DFT results

* Sm$_{2}$CoGa$_{8}$ [P4/mmm]: r²SCAN mean Bader basin volume (Sm) 17.8 Å³, mean Bader basin volume (Co) 14.2 Å³, mean Bader basin volume (Ga) 18.9 Å³
* LaMoO$_{4}$Cl (lanthanum chloromolybdate) [P2$_{1}$/c]: r2SCAN + SOC valence spin splitting 0.00 meV, valence spin splitting coefficient α 0.00 eV Å, conduction spin splitting 0.00 meV, conduction spin splitting coefficient α 0.00 eV Å
* LaY$_{2}$Ni$_{4}$In$_{2}$ [C2/m]: r²SCAN resistivity times mean free path along worst axis 28.3 ×10⁻¹⁶ Ω m²
* Tl$_{2}$RuBr$_{6}$ [C2/m]: r2SCAN+rVV10 sizes of spin moments (with spin-orbit coupling, Ru) 1.32 μB